DFT results

According to r2SCAN with HSE06 band edges, a film of ZrVSi on Cd2SeTe (001) (remark: this method failed its lab check) has an electron injection barrier of -0.01 eV and a hole injection barrier of 1.10 eV.